Calculated properties

| Crystal | Symmetry | Case | Theory | Remark | Result |
|---|---|---|---|---|---|
| divanadium nitride | P-31m | interstitial rhenium (Re_i) | DFT (r2SCAN) | not checked against measurements | solution energy (against bulk Re) 6.09 eV |
| dinickel silicide | Pnma | tantalum on the silicon site (TaSi) | DFT (r2SCAN) | not checked against measurements | solution energy (against bulk Ta and bulk Si) 1.66 eV |
| La interstitial in a-MgSiO3 | - | charge +1, Fermi level at mid-gap, mean over cells' lowest sites | PBEsol on r²SCAN geometries | not checked against measurements; a learned potential made the glass | solution energy (against bulk La) -2.26 eV; solution energy (against a free La atom) -7.00 eV |
| titanium carbide | Fm-3m | germanium on the titanium site (GeTi), rich limits set by the pure elements or spontaneous vacancies, ignoring other compounds | DFT (r2SCAN) | not checked against measurements | solution energy (Ti-rich, Ge from bulk Ge) 4.99 eV; solution energy (C-rich, Ge from bulk Ge) 4.19 eV |
| niobium diboride | P6/mmm | interstitial zinc (Zn_i) | RPBE on r²SCAN geometries | not checked against measurements; it pushes an atom of B off its site | solution energy (against bulk Zn) 7.39 eV |
| ruthenium monosilicide | Pm-3m | lithium on the ruthenium site (LiRu) | optB86b-vdW on r²SCAN geometries | not checked against measurements | solution energy (against bulk Li and bulk Ru) 1.59 eV |
| iridium oxide | P42/mnm | silver on the oxygen site (AgO) | optB86b-vdW on r²SCAN geometries | not checked against measurements | solution energy (against bulk Ag and O2) 6.77 eV |
| tantalum carbide | Fm-3m | interstitial helium (He_i), most stable site, He next to 4 C and 4 Ta, He taken from He gas | DFT (r2SCAN) | not checked against measurements | solution energy (without zero-point energy) 5.94 eV; solution energy (with zero-point energy) 6.07 eV |
| Al3Ru2 | I4/mmm | silicon on the ruthenium site (SiRu) | PBEsol on r²SCAN geometries | not checked against measurements; may not be converged with the cell's size | solution energy (against bulk Si and bulk Ru) 1.80 eV |
| titanium trialuminide | I4/mmm | interstitial argon (Ar_i), most stable site, Ar takes a site of Al and pushes that atom out, Ar next to 4 Ti and 8 Al, host Al displaced off the lattice sites, Ar taken from Ar gas | DFT (r2SCAN) | not checked against measurements; the lowest interstitial has a host atom off its site, which may take a high barrier to reach; in the undisturbed crystal it would dissolve less, bind to vacancies much more strongly and perhaps move faster | solution energy (without zero-point energy) 8.40 eV; solution energy (with zero-point energy) 8.43 eV |
| molybdenum disilicide | I4/mmm | cobalt on the molybdenum site (CoMo), rich limits set by the pure elements or spontaneous vacancies, ignoring other compounds | optB86b-vdW on r²SCAN geometries | not checked against measurements; may not be converged with the cell's size | solution energy (Mo-rich, Co from bulk Co) 1.81 eV; solution energy (Si-rich, Co from bulk Co) 0.43 eV |
| W interstitial in a-Al3O3N | - | charge +3, Fermi level at mid-gap, mean over cells' lowest sites | r²SCAN+rVV10 on r²SCAN geometries | not checked against measurements; a learned potential made the glass | solution energy (against bulk W) 3.95 eV; solution energy (against a free W atom) -4.40 eV |